Computed values

We ran HSE on substitutional La_Ti in the TiN(001)-electrode/a-HfO<sub>2</sub>/TiN(001)-electrode stack (mixed N/O site (5 N, 1 O), 0.7 Å from the electrode's outermost plane at interface 1, 8.6×10¹³ cm⁻²) (remark: one site in one model; only its sign was checked against measurements) and found that its ΔΦ<sub>e</sub>, positive for increasing effective work function is -0.08 eV.